Calculated properties

* intermetallic AgCu3Al2 in P3m1, neutral Cu vacancy (site 3 of 3), 54-atom cell, from the pure elements: PBEsol E_f 0.9 eV
* Pt7PdGe2Si6 in Pm, neutral Pt vacancy (site 4 of 7), 32-atom cell, from the pure elements: HSE06 (remark: doubtful: it includes the strain energy of another functional's geometry) E_f 2.5 eV
* KAgCO3 in Pcca, neutral C vacancy, 24-atom cell, from the pure elements: PBEsol E_f 7.9 eV
* tantalum molybdenum sulfide (TaMo4S10) in Cm, neutral S vacancy (site 6 of 10), 30-atom cell, from the pure elements: rev-vdW-DF2 (remark: doubtful: it includes the strain energy of another functional's geometry) E_f 3.3 eV
* intermetallic Nb3Ru4Cu in I4/mmm, neutral Nb vacancy (8-fold site), 32-atom cell, from the pure elements: r2SCAN E_f 3.3 eV
* La2Pd3Zn6 in P31m, neutral Zn interstitial, 33-atom cell, from the pure elements: PBEsol E_f 0.7 eV
* LaPSe in Pnma, neutral La vacancy, 24-atom cell, from the pure elements: r2SCAN+D3(BJ) E_f 7.7 eV
* Mg3ZnO4 in C2/c, neutral Zn-on-Mg antisite (site 2 of 2), 32-atom cell, from the pure elements: MACE-MPA-0+D3(BJ) (machine-learned potential) E_f 3.0 eV
* indium gallium aluminum arsenide (In3GaAl2As6) in Cm, neutral Al-on-As antisite (next to 1 Al and 3 In), 36-atom cell, from the pure elements: LDA (remark: doubtful: it includes the strain energy of another functional's geometry) E_f 2.6 eV
* TiSnSe2Te2 in P2/m, neutral Sn interstitial, 24-atom cell, from the pure elements: r2SCAN+D3(BJ) E_f 0.1 eV
* intermetallic ScPtIn2 in C2/m, neutral O in an interstitial position, 32-atom cell, from the pure elements: r2SCAN E_f -2.7 eV
* titanium molybdenum chromium nitride (TiMo6CrN8) in P-1, neutral C in an interstitial position, 32-atom cell, from the pure elements: HSE06 (remark: doubtful: it includes the strain energy of another functional's geometry) E_f 3.1 eV
* ordered W0.75Mo0.25S0.75Te1.25 in P1, neutral S vacancy (site 1 of 3), 24-atom cell, from the pure elements: r2SCAN+rVV10 E_f 3.8 eV
* sodium radium iridium hydride (NaRaIrH6) in F-43m, neutral Ir-on-Na antisite, 36-atom cell, from the pure elements: HSE06 (remark: doubtful: it includes the strain energy of another functional's geometry) E_f 6.3 eV
* actinium iridium cobalt oxide (AcIrCoO6) in P312, neutral native Ac interstitial, 27-atom cell, from the pure elements: PBEsol E_f -3.4 eV
* Ta3Nb3Pt2 in R32, neutral Pt-on-Nb antisite, 32-atom cell, from the pure elements: PBEsol E_f -0.5 eV
* vanadium molybdenum gallium carbide (VMo3Ga2C2) in P3m1, neutral C-on-Ga antisite (next to 6 Ga and 6 Mo), 32-atom cell, from the pure elements: PET-OMat-S (machine-learned potential) E_f 3.5 eV
* intermetallic Mg5Pd in P4/mmm, neutral Mg-on-Pd antisite, 24-atom cell, Pd-rich: HSE06 (remark: doubtful: it includes the strain energy of another functional's geometry) E_f 2.6 eV
* intermetallic SrPdIn in P-6m2, neutral Pd vacancy, 36-atom cell, from the pure elements: PBEsol (remark: doubtful) E_f 1.2 eV
* intermetallic Ca2Au3Ga4Al in P-4m2, neutral Ga vacancy (site 1 of 3), 30-atom cell, from the pure elements: BEEF-vdW (remark: doubtful: it includes the strain energy of another functional's geometry) E_f 0.5 eV
* LuPdSn in P31m, neutral Lu interstitial, 27-atom cell, from the pure elements: HSE06 (remark: doubtful: it includes the strain energy of another functional's geometry) E_f 4.8 eV
* CuZrI6 in C2, neutral Zr vacancy, 32-atom cell, from the pure elements: rVV10 (remark: doubtful) E_f 5.9 eV
* indium gallium aluminum antimonide (InGaAl4Sb6) in Pm, neutral Ga-on-Sb antisite (site 4 of 6), 48-atom cell, from the pure elements: r2SCAN (remark: doubtful) E_f 2.1 eV
* Sb4SSeTe4 in R3m, neutral Te vacancy (site 3 of 4), 40-atom cell, from the pure elements: r2SCAN+D4 (remark: doubtful: it includes the strain energy of another functional's geometry) E_f 1.7 eV
* yttrium scandium indium nitride (YSc4InN6) in P3m1, neutral In-on-Sc antisite (site 4 of 4), 36-atom cell, from the pure elements: r2SCAN E_f 4.6 eV
* scandium aluminum nitride (Sc6AlN7) in R-3, neutral native N interstitial, 28-atom cell, from the pure elements: r2SCAN+D3(BJ)-ATM E_f 3.1 eV
* Hf4ZrSe5Te5 in P3m1, neutral Se vacancy (site 3 of 5), 45-atom cell, from the pure elements: rev-vdW-DF2 E_f 3.3 eV
* CaB12Sn in Fm-3m, neutral native Sn interstitial, 56-atom cell, from the pure elements: r2SCAN E_f 5.7 eV
* intermetallic LaRhPd2Al4 in R-3m, neutral La vacancy, 32-atom cell, from the pure elements: SG4 (remark: doubtful: it includes the strain energy of another functional's geometry) E_f 3.8 eV
* Al3B2N5 in R3m, neutral N vacancy (site 2 of 5), 40-atom cell, from the pure elements: r2SCAN+rVV10 E_f 4.7 eV
* intermetallic TiW2 in Fd-3m, neutral Ti-on-W antisite, 24-atom cell, Ti-rich: PBEsol E_f 0.0 eV
* intermetallic SrMg2Sn2 in P4/nmm, neutral native Sr interstitial, 30-atom cell, from the pure elements: SG4 (remark: doubtful: it includes the strain energy of another functional's geometry) E_f 1.6 eV